DFT results

r2SCAN+D3(BJ)-ATM predicts that C₂N₂S₂Se (#62) (+3.6% biaxial strain in the (001) plane) has an electron effective mass m* of 0.83 m₀.